{"compound": "trigonal Al6Ti12CN5", "space_group": "P-31m, #162", "method": "r2SCAN+rVV10", "remark": "doubtful: it includes the strain energy of another functional's geometry", "energy of mixing from Ti2AlN and Ti2AlC in the P63/mmc structure [meV/atom]": -5.219}